Computed values

formula	space group	system	functional	remark	result
La5Bi3	P63/mcm, No. 193	-	PW91	doubtful	density of states N(E) averaged over approximately EF ± 0.4 eV 1.004 states/eV per atom
BiSbSeTe2	C2/m, No. 12	atomically thin sheet, 1 layer	PBE+D3(BJ)	-	electron affinity χ 4.33 eV
V3Si4As2 (001) surface	C222, No. 21	19.3 Å film	DFT-PBEsol	-	WF 4.36 eV
Mo3ReS8	Imm2, No. 44	neutral Mo-site vacancy (site 1 of 2), 24-atom cell, from the pure elements	MACE-MPA-0 (machine-learned potential)	doubtful: it includes the strain energy of another functional's geometry	energy of formation 5.46 eV